DFT results

When Al$_2$CuMn (#123) is calculated with DFT-r2SCAN, the magnetic moment on the manganese atom is 3.05 μB, the magnetic moment on the copper atom is -0.03 μB and the magnetic moment on the aluminum atom is -0.08 μB.

We ran DFT-r2SCAN on AsCs$_2$K (#194) and found that its r²SCAN bandgap excluding SOC is 0.45 eV.

We ran DFT-HSE06 on F$_7$H$_4$NSnZr (#53) and found that its theoretical lowest direct bandgap is 5.41 eV, its theoretical band gap including spin-orbit coupling is 5.21 eV and its theoretical smallest direct gap including spin–orbit coupling (SOC) is 5.41 eV.

We ran DFT-r2SCAN on Ni8GaSb2 (C2/m) and found that its mean Bader basin volume V$_{Bader}$ of Ni is 11.6 Å3, its mean Bader basin volume V$_{Bader}$ of Ga is 11.8 Å3 and its mean Bader basin volume V$_{Bader}$ of Sb is 17.4 Å3.

We ran r2SCAN+rVV10 on the 121Sb Mössbauer spectrum of CaSb2O4 (C2/m) and found that its average Mössbauer isomer shift (IS) referenced to InSb is -2.23 mm/s.

We ran DFT-r2SCAN on SSc$_6$Se$_2$ (#14) and found that its formation energy from the elements is -1.2 eV/atom.

We ran DFT-r2SCAN on AuGaMg$_2$Sr (#107) and found that its electronic DOS at the Fermi energy is 0.62 per eV per atom.

We ran DFT-r2SCAN on GaMg$_2$Si (#38) and found that its V$_{zz}$(Ga) is 3.11 ×10²¹ V/m², its η$_Q$(Ga) is 0.95, its modulus of the gallium nuclear quadrupole coupling e²Qq/h is 12.9 MHz, its highest nuclear quadrupole resonance frequency of gallium is 7.35 MHz, its V$_{zz}$(Si) is 0.62 ×10²¹ V/m² and its η$_Q$(Si) is 0.69.

When CSe$_2$Y$_3$ (#71) is calculated with DFT-r2SCAN, the Y 4d PDOS at E$_F$ (states/eV/Y atom) is 0.47, the C 2p PDOS at E$_F$ (states/eV/C atom) is 0.080 and the Se 4p PDOS at E$_F$ (states/eV/Se atom) is 0.055.

We ran r2SCAN+U on Na$_2$O$_7$RaU$_2$ (#139) and found that its mean Bader basin volume V$_{Bader}$ of Na is 8.8 Å3, its mean Bader basin volume V$_{Bader}$ of Ra is 25.8 Å3, its mean Bader basin volume V$_{Bader}$ of U is 15.7 Å3 and its mean Bader basin volume V$_{Bader}$ of O is 16.8 Å3.

We ran r2SCAN+rVV10 on As$_4$Ba$_3$Zn$_2$ (#12) and found that its reflectance at 450 nm is 40 %, its reflectance at 550 nm is 39 %, its reflectance at 633 nm is 36 % and its reflectance at 650 nm is 36 %.

When GaIn$_3$IrSr (#51) is calculated with DFT-r2SCAN, the interband imaginary permittivity ε″ at 0.5 eV is 16, the interband imaginary permittivity ε″ at 0.75 eV is 13, the interband imaginary permittivity ε″ at 1 eV is 13, the interband imaginary permittivity ε″ at 1.25 eV is 14, the interband imaginary permittivity ε″ at 1.5 eV is 17 and the interband imaginary permittivity ε″ at 2 eV is 27.